Calculations on CdFeOCl3 in P2/m with r2SCAN+U yield a largest site-resolved magnetic moment of 3.56 Bohr magnetons, a μ_0M of 0.00 T and an energy gain of the FM state over the most stable alternative spin configuration of -338 meV per magnetic atom.